- ordered Cd$_{0.625}$Zn$_{0.375}$Se$_{0.75}$Te$_{0.25}$ [R3m], Mg incorporated on the Zn sublattice (MgZn) (site 1 of 3), 1/9 substitution: DFT-r2SCAN energy of substitution -1.38 eV
- Sc2WRh9 [P4/mmm], Mo substituting for W, 1 in 4: DFT-PBEsol energy of substitution 0.18 eV
- lutetium aluminum oxide (LuAlO$_3$) [Imma], Pb incorporated on the Al sublattice (PbAl), 1/8 substitution: DFT-PBEsol energy of substitution 9.30 eV
- Ni$_4$Al intermetallic [C2/m], Sn incorporated on the Al sublattice (SnAl), 1/6 substitution: SevenNet-0 (machine-learned potential) energy of substitution 1.06 eV
- TiRhAs [P31m], W substituting for Ti, 1 in 9: DFT-PBEsol energy of substitution 2.55 eV
- Fe2PtNiN [P4/mmm], Cd substituting for Ni, 1 in 6: MACE-MPA-0 (machine-learned potential) energy of substitution 1.59 eV
- α′-Ag$_3$In [Pm$\bar{3}$m], Y incorporated on the Ag sublattice (YAg), 1/24 substitution: PET-OMat-S (machine-learned potential) energy of substitution -0.75 eV
- Ti3Si5C8 [Cm], Ge substituting for Si (site 5 of 5), 1 in 10: DFT-r2SCAN energy of substitution 1.39 eV
- BaMg$_2$Ag$_4$Zn intermetallic [R$\bar{3}$m], Li incorporated on the Ag sublattice (LiAg) (13-fold site), 1/16 substitution: DFT-PBEsol energy of substitution -0.02 eV
- TeAsI [C2/m], Se incorporated on the As sublattice (SeAs), 1/12 substitution: rVV10 (remark: doubtful) energy of substitution 0.73 eV
- cobalt aluminum silicide (Co$_2$AlSi$_2$) [P$\bar{3}$m1], Zn incorporated on the Al sublattice (ZnAl), 1/9 substitution: MS-B86bl (remark: doubtful: it includes the strain energy of another functional's geometry) energy of substitution 1.03 eV
- zinc aluminum tin nitride (ZnAl$_2$SnN$_4$) [Pm], In incorporated on the Sn sublattice (InSn), 1/4 substitution: MACE-MPA-0 (machine-learned potential) energy of substitution 0.69 eV